Calculated properties

Compound; Case; Method; Remark; Result
Ni/Si-terminated NiSi(010) surface with an adsorbed CHC layer (lattice constants b < a < c); 1.16 nm² cell; r²SCAN+rVV10//rev-vdW-DF2; "not checked against measurements; the surface itself rearranges"; "ΔEf per adsorbate at 1.7 nm^-2 vs. CH4(g) and H2(g), mean 2.75 eV; ΔEf per adsorbate at 3.5 nm^-2 vs. CH4(g) and H2(g), mean 2.77 eV; ΔEf per adsorbate at 4.3 nm^-2 vs. CH4(g) and H2(g), mean 2.96 eV; ΔEf per adsorbate at 6.1 nm^-2 vs. CH4(g) and H2(g), mean 3.26 eV; ΔEf per adsorbate at 6.9 nm^-2 vs. CH4(g) and H2(g), mean 3.35 eV; ΔEf per adsorbate at 8.7 nm^-2 vs. CH4(g) and H2(g), mean 3.65 eV"
layer of Cl adatoms on the (111) surface of Cu; 0.9 nm² cell; RPBE//rev-vdW-DF2; -; "E_f per adsorbate at 1.1 nm⁻² (average, referenced to Cl2(g)) -1.53 eV; E_f per adsorbate at 3.3 nm⁻² (average, referenced to Cl2(g)) -1.54 eV; E_f per adsorbate at 4.4 nm⁻² (average, referenced to Cl2(g)) -1.54 eV; E_f per adsorbate at 5.5 nm⁻² (average, referenced to Cl2(g)) -1.52 eV; E_f per adsorbate at 6.7 nm⁻² (average, referenced to Cl2(g)) -1.47 eV; E_f per adsorbate at 7.8 nm⁻² (average, referenced to Cl2(g)) -1.40 eV"